At the RPBE level, hexagonal TiB₂ (titanium boride) (No. 191) (AlB₂-type, uniaxial tension along [10-10], other stress components relaxed) (remark: the same calculation in r2SCAN missed its lab check) shows an ideal tensile strength (first peak of the true stress) of 50.6 GPa.

At the PBEsol level, bulk fcc Cu without defects (pulled normal to (513) at 0 K with the lateral lattice held and no shear, in its smallest cell, which allows no slip) (remark: not checked against measurements) shows an ideal tensile strength (the highest normal stress) of 23.3 GPa.

At the r²SCAN level, SiC (F-43m) (in tension along [210], other stresses relaxed) (remark: this method missed its lab check) shows an ideal tensile strength (first peak of the true stress) of 61.4 GPa and a ratio of the ideal strength to the Young's modulus of 0.143.